Computed values

According to r²SCAN, a (3 1 1)-oriented PtAg<sub>3</sub> surface (Pm-3m, cubic) (film thickness 3.6 Å) has a work function of 4.43 eV.

At the r²SCAN level, a (3 1 1)-oriented RhSn<sub>2</sub> surface (Fm-3m, cubic) (film thickness 11.4 Å) shows a work function of 4.63 eV.